Calculated properties

When Sn_Si (site 1 of 6) in tetragonal palladium nickel silicide (PdNi2Si3) (P4mm, No. 99) (1 of 24 replaced) is calculated with PBEsol, the DOS within ~0.4 eV of EF is 0.308 states/eV per atom.